First-principles data

(001) Ti<sub>2</sub>Sn surface (#62), 12.8 Å film by PET-OMat-S (machine-learned potential) -> surface energy 1.68 J/m²
(100) Y<sub>2</sub>ScGe<sub>2</sub> surface (#127), 3.6 Å film by r²SCAN -> surface energy 1.61 J/m²
(11-20) Sc<sub>3</sub>Sb<sub>2</sub>S surface (#164), 5.9 Å film by PET-OMAD-S (machine-learned potential) -> surface energy 1.11 J/m²
(001) Zr<sub>2</sub>N<sub>2</sub>O surface (#12), 12.2 Å film by PBEsol -> surface energy 0.92 J/m²
(100) CsTl<sub>2</sub>NbTe<sub>4</sub> surface (#121), 12.3 Å film by SevenNet-l3i5 (machine-learned potential) -> surface energy 0.08 J/m²
LaIrGe (P213), (001) surface, 6.5 Å film by vdW-DF2 (remark: doubtful: it includes the strain energy of another functional's geometry) -> surface energy 1.08 J/m²
IrIn3 (Pnma), (100) surface, 7.5 Å film by PET-OMAD-S (machine-learned potential) -> surface energy 1.15 J/m²
Mo5Ag (C2/m), (110) surface, 7.7 Å film by r²SCAN+SOC -> surface energy 2.71 J/m²
(100) CeCuOTe surface (#129), 12.1 Å film by PBEsol -> surface energy 0.70 J/m²
Ca3InN3 (P63/m), (0001) surface, 5.0 Å film by rMS-RPBEl (remark: doubtful: it includes the strain energy of another functional's geometry) -> surface energy 0.46 J/m²
RbPbTlBr6 (P312), (11-20) surface, 7.5 Å film by PBEsol -> surface energy 0.07 J/m²
(110) TaRu<sub>3</sub>Al<sub>2</sub> surface (#123), 8.7 Å film by HSE06 (remark: doubtful: it includes the strain energy of another functional's geometry) -> surface energy 2.77 J/m²
(010) Ti<sub>2</sub>W surface (#11), 4.5 Å film by EAM (force field) -> surface energy 1.68 J/m²
(100) Ca<sub>2</sub>Ir<sub>2</sub>In surface (#127), 6.9 Å film by HSE06 (remark: doubtful: it includes the strain energy of another functional's geometry) -> surface energy 1.12 J/m²
(110) Mg<sub>2</sub>ZnN<sub>2</sub> surface (#139), 6.6 Å film by PBEsol -> surface energy 0.71 J/m²
ScTa2Ru (Immm), (010) surface, 6.7 Å film by HSE06 (remark: doubtful: it includes the strain energy of another functional's geometry) -> surface energy 2.37 J/m²